Compound & Space group & Method & Result \\
\hline
Ni4GaSn2Sb & I4/mmm & PET-OMat-S (machine-learned potential) & formation energy 0.07 eV per atom \\
orthorhombic Y$_{2}$Cu$_{2}$Ge & Cmmm & r²SCAN & cell volume per atom 19.6 Å³/atom \\